When the (10-10) face of Hf3C2N (P-3m1) (thickness t = 11.2 Å) is calculated with r²SCAN+SOC, the WF is 4.44 eV.
When substitutional tantalum on the niobium site (Ta_Nb) (site 2 of 5) in Nb14MoIn (P4/mmm) (1-in-28 replacement) is calculated with HSE06 hybrid DFT, the substitution energy E_sub is 0.02 eV.
When Ti2MoRu (P4/mmm) is calculated with HSEsol, the DOS near EF (about ±0.4 eV) is 0.700 states/eV per atom.
When a neutral Al vacancy (site 2 of 3) in Y4PtAl3 (Pmm2) (32-atom cell) is calculated with HSE06 hybrid DFT, the DOS near EF (about ±0.4 eV) is 0.675 states/eV per atom.
We ran r2SCAN meta-GGA on the (10-10) face of Mg7In2 (P-31m) (thickness t = 9.5 Å) and found that its average nearest-neighbor distance is 3.124 Å, its film thickness measured between the outermost atomic centers is 7.826 Å and its minimum distance between any two atoms is 3.116 Å.
We ran MACE-MPA-0 (machine-learned potential) on Ru4CoAu4 (I4/mmm) and found that its θD from elastic constants is 280.6 K.
When SmRu2Ge2 (I4/mmm) is calculated with PET-OMat-S (machine-learned potential), the E_f is -0.64 eV atom⁻¹.
We ran DFT (PBEsol) on Sc4Zn3Si (R-3m) and found that its single-crystal elastic constant C33 is 192.5 GPa, its single-crystal elastic constant C44 is 41.09 GPa, its VRH Poisson's ratio is 0.269, its longitudinal acoustic velocity (polycrystalline average) is 5.660 km s⁻¹, its shear sound speed (polycrystalline) is 3.181 km s⁻¹ and its θD from elastic constants is 404.9 K.